DFT results

gas-phase reaction CrBr4 → CrBr3 + Br / a collision-limit estimate on r2SCAN-D4//PBE0-D3(BJ) (remark: not checked against measurements) / log10 of an upper bound on the high-pressure rate constant in s⁻¹ (200 °C): -8.3 / log10 of an upper bound on the high-pressure rate constant in s⁻¹ (300 °C): -3.8 / log10 of an upper bound on the high-pressure rate constant in s⁻¹ (400 °C): -0.6